Calculated properties

post-reactive complex for IrCl(CO)3 + AlI3 → IrI(CO)3 + AlClI2 (ligand exchange, gas phase), calculated as a singlet
functional: r²SCAN-D4//ωB97X-D3(BJ)
remark: not checked against measurements
enthalpy at 298 K with respect to the infinitely separated reactants: -112.6 kJ mol⁻¹

amorphous-phase Ga2O3, O atom (bonded to 2 Ga; 3.89 Å from the defect) at an O vacancy (charge +2; the missing O was bonded to 3 Ga; nearest metals Ga at 1.8 Å, Ga at 2.5 Å, Ga at 2.5 Å, Ga at 2.5 Å and Ga at 3.1 Å)
functional: LAK on r²SCAN geometries
remark: such values missed their lab check; a learned potential made the glass; includes a lasting rearrangement of the glass
NQCC C_Q for ¹⁷O: 4.51 MHz